First-principles data

| Crystal | Space group | Method | Width of the hyperbolic region [eV] | Average interband contribution to Im(ε) in the 800–2500 nm range |
|---|---|---|---|---|
| Ti3Rh2Zn | P-3m1 | r2SCAN meta-GGA | 0.00 | 48 |
| NiPt2Ag | R3m | r2SCAN meta-GGA | 0.00 | 33 |
| Y2Ni3PdSi4 | P-4m2 | r2SCAN meta-GGA | 0.00 | 24 |
| Sr3Mg2Au4 | C2/m | r2SCAN meta-GGA | 0.00 | 33 |
| La2Ga3Si | Fmmm | r2SCAN meta-GGA | 0.00 | 14 |
| YPt2CuAl | I-4m2 | r2SCAN meta-GGA | 0.00 | 44 |
| Ba2LaAu | P4mm | r2SCAN meta-GGA | 0.00 | 30 |
| Y3P2Te | P-3m1 | r2SCAN meta-GGA | 0.49 | 7.1 |